First-principles data

## Rh(111) with 1.0 F per nm² on its terrace, etch step *RhF2 + *F → RhF3(g) (the Rh is an adatom, and takes F from the terrace), 0.99 nm² cell
r2SCAN+rVV10 results
remark: r2SCAN+rVV10's magnetism here may be an artefact
Rh-F separation at the saddle point (bond formed in the reaction): 2.40 angstrom
Rh–F separation at the saddle point (shortest of 3 bonds broken in the reaction): 2.59 angstrom
length of the longest of 3 scissile Rh-F bonds in the transition-state geometry: 4.38 angstrom
lower bound on the imaginary frequency of the transition state: 193 cm⁻¹